Simulation summary

We ran DD-PBE0 + transition-state theory with r²SCAN prefactors on O vacancy in amorphous In–Zn–O with a cation ratio In:Zn of 1:2 (mean of the samples) (remark: a learned potential made the glass; not checked against measurements) and found that its common logarithm of the defect's diffusion coefficient in cm² s⁻¹, charge state +2, 100 °C is -17.5, its common logarithm of the defect's diffusion coefficient in cm² s⁻¹, charge state +2, 200 °C is -14.1, its common logarithm of the defect's diffusion coefficient in cm² s⁻¹, charge state +2, 300 °C is -11.9 and its common logarithm of the defect's diffusion coefficient in cm² s⁻¹, charge state +2, 400 °C is -10.3.
We ran r²SCAN on P42/nmc-phase HfO₂ with 3.12% La and 3.12% Gd cation substitution, compensated by vacancies on 1.56% of the O sites (zero stress, one Hf₃₀LaGdO₆₃ special quasirandom structure (SQS)) (remark: not checked against measurements; the tetragonal cell is distorted, and is tetragonal only on average) and found that its one third of the trace of the optical dielectric tensor is 4.69.
We ran HSE06 + Boltzmann transport with a constant mean free path on RhZn (Pm-3m) (r2SCAN structure) (remark: not checked against measurements) and found that its transverse orbital magnetoresistance Δρ/ρ at Bλ = 100 T nm (averaged over three axes) is 0.30 %, its transverse orbital magnetoresistance Δρ/ρ at Bλ = 1000 T nm (averaged over three axes) is 12 %, its three-axis-averaged longitudinal orbital magnetoresistance at Bλ = 100 T·nm is 0.091 % and its three-axis-averaged longitudinal orbital magnetoresistance at Bλ = 1000 T·nm is 2.2 %.
When an In atom (neighbours O at 2.07, 2.10, 2.11, 2.14 and 2.23 Å; nearest metal Ga at 2.93 Å; 2.28 Å from the defect) at an O vacancy (charge +1; the missing O was bonded to 3 In; nearest metals In at 2.1 Å, In at 2.2 Å, In at 2.3 Å, Zn at 2.9 Å and Ga at 3.4 Å) in amorphous InGaZnO4 (cooled at 3 K/ps) is calculated with HSE06 on r²SCAN geometries (remark: not checked against measurements; a learned potential made the glass; this method's Ga and In couplings were 30 to 70% too small in two measured radicals; the isotropic part lacks core polarization; this form is never the stable one in HSE06), the isotropic ¹¹⁵In HFCC is 214 MHz, the principal value of A(¹¹⁵In) with the smallest magnitude is 201 MHz, the intermediate-magnitude principal value of the ¹¹⁵In hyperfine tensor is 202 MHz and the largest-magnitude eigenvalue of the In-115 hyperfine matrix is 239 MHz.
When TiF₃* decomposition to TiF₂* + F* on the Si termination of C49-TiSi₂(021) in the a < c < b cell setting is calculated with harmonic transition-state theory on rev-vdW-DF2 (remark: this method missed its lab check on barriers; the surface itself rearranges), the log10 of the rate constant of the forward reaction in s⁻¹ at 200 °C is 5.2, the log10 of the rate constant of the forward reaction in s⁻¹ at 300 °C is 6.6, the log10 of the rate constant of the forward reaction in s⁻¹ at 400 °C is 7.5 and the base-10 logarithm of the per-site reverse rate constant in s⁻¹ at 300 °C and unit coverages is 8.3.
We ran rev-vdW-DF2 on substitutional defect Sb_S in an unsupported 1T-HfS₂ sheet one monolayer thick (remark: such values missed their lab check) and found that its (0/-) charge transition level above the VBM is 0.88 eV, its (0/-) charge transition level below the CBM is 0.34 eV and its CTL (0/-1) w.r.t. vacuum is -5.64 eV.
We ran HSE06 on r²SCAN+rVV10 geometries on polar orthorhombic (Pca21) HfO2 with Sr on 3.12% of the cation sites and compensating vacancies on 1.56% of the O sites (clamped to the polar phase's (001) plane at +3% biaxial strain, in its own lowest orientation, one quasi-random Hf31SrO63 cell) (remark: not checked against measurements) and found that its calculated energy band gap (counting any defect levels) is 5.34 eV.
We ran r²SCAN on P42/nmc-phase ZrO₂ with 3.12% Al and 3.12% Gd cation substitution, compensated by vacancies on 1.56% of the O sites (zero stress, one Zr₃₀AlGdO₆₃ special quasirandom structure (SQS)) (remark: not checked against measurements) and found that its one third of the trace of the optical dielectric tensor is 4.97.
When Gd-doped wurtzite GaN with Gd on 16.7% of cation sites ((0001) film, +3% biaxial strain, one Ga₄₀Gd₈N₄₈ SQS, single-domain) is calculated with LDA (remark: not checked against measurements), the elastic tensor component C11 is 253 GPa, the elastic tensor component C12 is 103 GPa, the elastic tensor component C13 is 101 GPa, the elastic tensor component C33 is 254 GPa and the elastic tensor component C44 is 82 GPa.
We ran rev-vdW-DF2 on Ta(N(CH3)2)2 adsorbed on N-terminated ε-TaN(10-11) (remark: this method missed its lab check) and found that its energy of formation from Ta(s), CH₄(g), NH₃(g) and H₂(g) is 1.15 eV.
We ran r²SCAN+rVV10 on the reaction Si-O + H2O → Si-OH + H-O of one molecule with one Si-O bond in PSG with a 1:8 P:Si atomic ratio (modeled as Si₃₂P₄O₇₄) (at one 1.65 Å bond picked for a low product, with the attacked Si bonded to 4 O, and the leaving O to 1 P and 1 Si at an angle of 130° to the bond, at the transition state) (remark: the glass is a bond-switching model) and found that its Si–O distance for the scissile bond (attacked to departing atom) is 2.37 Å, its Si(attacked)–O(molecule) distance is 1.70 Å, its distance d(O–H) between the molecule's O and the H being transferred is 0.99 Å and its distance between the leaving O and the transferred H is 1.69 Å.
When the C_O defect in HZO (Pc, No. 7) (ordered alloy, lowest-energy configuration for each charge state) is calculated with HSE06 (remark: not checked against measurements), the lowest diagonal component of the elastic dipole tensor in its principal axes, for charge state +2 and a Fermi level at the valence band edge (positive if it swells the crystal) is 3.0 eV, the second-largest principal value of the elastic dipole tensor P_ij at q = +2 with the Fermi level at the valence band edge (positive sign for expansion) is 6.2 eV and the most positive principal value of the elastic dipole tensor for charge state +2, Fermi level pinned at the VBM (positive for an expansive defect) is 12.4 eV.
We ran HSE06 on r²SCAN geometries on an O atom (neighbours Zn at 1.96 Å (which has 4 O), Zn at 2.01 Å (4 O), Zn at 2.12 Å (5 O), In at 2.21 Å (6 O); H at 2.19 Å; 2.19 Å from the defect) at interstitial H (charge 0; as H on metal; nearest metals Zn at 1.9 Å, Zn at 2.2 Å, Zn at 2.7 Å, Zn at 2.7 Å and Zn at 2.9 Å) in amorphous In-Zn mixed oxide with a molar In-to-Zn ratio of 1:3 (remark: a learned potential made the glass; this form is never the stable one in HSE06) and found that its A_iso(¹⁷O) is -62.0 MHz, its principal ¹⁷O HFCC (smallest in magnitude) is -36.0 MHz, its ¹⁷O HFC tensor principal value of intermediate magnitude is -36.0 MHz and its largest-magnitude principal component of the oxygen-17 hyperfine interaction is -112 MHz.
We ran RPBE on r²SCAN geometries on Cu migration by the vacancy mechanism in Nb4N3 (I4/mmm) (on Nb's site, paired with a vacancy of Nb) (remark: not checked against measurements) and found that its binding energy of the solute–vacancy pair (positive values mean binding) is 0.23 eV.
When the reaction SiH4(g) + Cl* → H* + SiH3Cl(g) (exchange with a surface group; the two bonds swap partners) at a surface Si atom on Cl-passivated Si(110) (A = 1.25 nm² per surface cell) is calculated with ωB97M-V//r²SCAN+rVV10 (remark: not checked against measurements; includes the strain of a crowded layer), the surface reaction barrier from the adsorbed reactant, E_act is 2.38 eV, the E_TS − E(separated reactants) is 2.19 eV, the E_b,rev referenced to the adsorbed products is 2.91 eV and the overall energy barrier including desorption (largest rise from any state to a later one) is 2.38 eV.
We ran ωB97M-V//ωB97X-D3(BJ) on the gas-phase dissociation TiCp(OMe)3⁺ → TiCp(OMe)2 + OCH3⁺ (rearranged) (remark: not checked against measurements) and found that its energy of dissociation at 0 K is 2.57 eV.